Computed values

Q: What does r2SCAN+rVV10 give for the reaction N-H* + MoO2Cl2 → N-MoO2Cl* + HCl at a full inhibitor layer of trichloro(propyl)silane (bound by Si(nPr)Cl3 + H* → SiC3H7Cl2* + HCl; 2.6 per nm²), less one molecule per cell, on amorphous Si3N4 surface with 4.3 NH2 nm⁻² and 4.3 NH nm⁻² (1.16 nm² cell) (remark: not checked against measurements; its edge-sharing tetrahedra may be unusually reactive; one patch of a glass that a learned potential made; the slab has a lower form)?
A: The reaction energy (from the separated reactants to the separated products) is 0.17 eV.

Q: What does r2SCAN give for wurtzite GaN with Sc on 37.5% of the cation sites (stress-free, one quasi-random Ga30Sc18N48 cell, uniform polarization reversal through the layered hexagonal structure) (remark: the same calculation in r2SCAN+rVV10 missed its lab check; real films switch at far lower fields)?
A: The intrinsic coercive field from the path's steepest slope (forward) is 16.8 MV/cm and the intrinsic coercive field from the path's steepest slope (backward) is 16.8 MV/cm.

Q: What does transition-state theory on ωB97M-V//r2SCAN+rVV10 give for the reaction O-[C3H9Si]* + Hf(NMe2)4 → O-Hf(NMe2)3* + [C3H9Si]NMe2 (Hf(NMe2)4 = tetrakis(dimethylamido)hafnium) at a full inhibitor layer of (dimethylamino)trimethylsilane (bound by SiMe3(NMe2) + H* → SiC3H9* + C2H7N; 2.5 per nm²) on amorphous HfO2 surface with an OH density of 6.7 nm⁻² (1.19 nm² cell, gas at 10 Pa) (remark: not checked against measurements; an unconfirmed saddle; one patch of a glass that a learned potential made; other bonds change too; with estimated vibrations)?
A: The log10 of the net rate per site in s⁻¹, ignoring competing reactions (150 °C) is -13.9, the log10 of the net rate per site in s⁻¹, ignoring competing reactions (250 °C) is -12.3 and the log10 of the net rate per site in s⁻¹, ignoring competing reactions (350 °C) is -11.2.

Q: What does ωB97M-V//ωB97X-D3(BJ) give for the gas-phase dissociation AlCl(SMe) → Al(SMe) + Cl (remark: not checked against measurements)?
A: The bond dissociation energy at 0 K is 3.20 eV.

Q: What does ωB97X-D3(BJ) give for the gas-phase formation of Al(CH3)2Cl and H2 from AlH(CH3)2 and HCl by protonolysis?
A: The Al-Cl distance (new bond in the first product) is 2.11 Å, the Al-Cl Mayer bond order (new bond in the first product) is 1.14, the Hirshfeld charge on the Al in the first product is 0.58 e, the H-H distance (new bond in the second product) is 0.76 Å and the H-H Mayer bond order (new bond in the second product) is 1.00.

Task: estimate the PBEsol result for Pd5TlSe [P4/mmm] (r2SCAN structure).
Answer: product ρλ of resistivity and mean free path (constant mean free path, along a) 18.9 ×10⁻¹⁶ Ω m², product ρλ of resistivity and mean free path (constant mean free path, along c) 18.8 ×10⁻¹⁶ Ω m² and product ρλ of resistivity and mean free path (constant mean free path, from the conductivity's mean over directions) 18.9 ×10⁻¹⁶ Ω m²

Task: estimate the LDA result for polar o-HfO2 with 3.12% of the cations replaced by Ba and 1.56% of the O sites left vacant as compensation (clamped to the polar phase's (001) plane at +3% biaxial strain, in its own lowest orientation, one quasi-random Hf31BaO63 cell) (remark: not checked against measurements).
Answer: shortest edge of the pseudocubic cell 4.887 Å, middle edge of the pseudocubic cell 5.128 Å and longest edge of the pseudocubic cell 5.358 Å

Q: What does r2SCAN give for an O atom (bonded to 2 Ga and 1 Zn; 3.30 Å from the defect) at an O vacancy (charge +2; the missing O was bonded to 1 Ga and 3 Zn; nearest metals Ga at 2.5 Å, Zn at 2.6 Å, Zn at 2.7 Å, Zn at 2.8 Å and Ga at 3.6 Å) in amorphous Ga-Zn oxide (Ga:Zn = 1:1) (remark: such values missed their lab check; a learned potential made the glass; includes a lasting rearrangement of the glass; the sign means little, as η is near 1)?
A: The quadrupole coupling C_Q of ¹⁷O is -4.57 MHz and the field-gradient asymmetry η is 0.98.

Task: estimate the r2SCAN+rVV10 result for an O atom (in H2O4Ru; bonded to H and Ru, and to Si of the surface; one of 2 alike) of reacted RuO4 (split into Ru (on Si), 2 × OH (with H from the slab, on Si) and 2 × O (on Si)) on Si(111) slab with every first-layer Si singly terminated by H (coverage 0.87 per nm²) (remark: other products may be lower).
Answer: bond length O-H 0.96 Å, bond length O-Ru 2.22 Å, bond length O-Si (to the surface) 1.72 Å and height above the adsorbate-free surface's top heavy atom 1.8 Å

Task: estimate the HSE06 result for the zinc interstitial (Zn_{i}) in wurtzite aluminium nitride (in the lowest form on its migration path) (remark: a rival form or path lies close; not checked against measurements).
Answer: lowest principal value of the elastic dipole (positive if it expands the crystal) (charge 0) 12.7 eV, middle principal value of the elastic dipole (positive if it expands the crystal) (charge 0) 20.2 eV and highest principal value of the elastic dipole (positive if it expands the crystal) (charge 0) 34.7 eV

Q: What does r2SCAN give for an O atom (bonded to 1 In, 1 Ga and 1 Zn; 3.54 Å from the defect) at interstitial H (charge -1; as H on metal; nearest metals In at 1.7 Å, Zn at 2.7 Å, In at 2.7 Å, Zn at 3.9 Å and Ga at 3.9 Å) in a-InGaZnO4 at a low density of 5.53 g/cm³ (remark: not checked against measurements; a learned potential made the glass; usually not the lowest form at this charge; includes a lasting rearrangement of the glass; without the cell's charged background, about 0.2 eV higher per unit of positive charge; with the core hole its sign may differ)?
A: The initial-state O 1s binding-energy shift (relative to its element's mean in the defect-free film) is 0.02 eV and the initial-state O 1s binding-energy shift (relative to the same atom without the defect) is 0.42 eV.

Task: estimate the rev-vdW-DF2 result for Ru(CH2CHCHCH)(PhEt) adsorbed on Ru(10-11) (PhEt: ethylbenzene) (remark: this method missed its lab check).
Answer: formation energy (against Ru(s), CH4(g) and H2(g)) 8.66 eV